Calculated properties

According to DFT (r2SCAN), Ga_Pd in a-Pd80Si20 (sample mean, one value per site) (remark: not checked against measurements; a learned potential made the glass; only 1 site gave a value; sites were chosen for an easy hop of the host's atom) has an Eb(solute–V_Pd), neighbouring pair, positive for attraction of 0.02 eV.